First-principles data

At the hybrid DFT (HSE06) level, Si_O (next to 4 La) in La2Zr2O7 pyrochlore (1 of 28 replaced) shows a substitution energy of 11.31 eV.
At the DFT (PBEsol) level, a (10-10)-oriented surface of Sc2Te3 (#148) (d_slab = 8.1 Å) shows a surface energy of 0.59 J/m2.
At the DFT (r2SCAN) level, a (1 0 0)-oriented surface of TaIrO4 (#12) (d_slab = 11.9 Å) shows a calculated band gap of 1.19 eV.
At the DFT (r2SCAN) level, a neutral V vacancy (next to 4 Mo and 4 V) in V3Mo (Fm-3m) (32-atom cell) shows a density of states within about 0.4 eV of the Fermi level of 1.246 states/eV per atom.
At the DFT (r2SCAN) level, HfTaCrN3 (#12) (remark: doubtful) shows a volume of 10.6 Å³/atom.
According to DFT (r2SCAN), Lu_La in LaY3O6 (#146) (1 of 4 replaced) has a lattice constant a of 5.860 Å, a lattice constant c of 15.12 Å, a mean distance from the doped site to its 6 nearest neighbours of 2.284 Å and a change in volume per atom of -1.442 %.
According to OFR2, Ni substituting for Ir (site 5 of 5) in Ir5Co9 (P3m1) (20% Ni) has a density of states within about 0.4 eV of the Fermi level of 1.113 states/eV per atom, a spin polarisation near the Fermi level of -21.79 %, a net spin moment of the cell of 17.08 μB and a largest spin moment on one atom of 1.778 μB.
At the hybrid DFT (HSE06) level, YScCSe (R3m) shows a formation energy of -1.30 eV/atom.
According to hybrid DFT (HSE06), P_S (site 1 of 3) in wurtzite-stannite Cu2ZnGeS4 (1 of 16 replaced) (remark: doubtful: it includes the strain energy of another functional's geometry) has a substitution energy of 1.76 eV.
At the HISS level, a freestanding sheet of VSe2 (#160) (3-layer-thick film) shows a calculated band gap of 0.80 eV.
At the N12 level, Mn_Al (site 4 of 4) in kyanite (Al2SiO5) (1 of 8 replaced) shows a net spin moment of the cell of 4 μB and a largest spin moment on one atom of 3.547 μB.
At the DFT (PBEsol) level, RuCuO4 (P21/c) shows a formation energy of -0.79 eV/atom.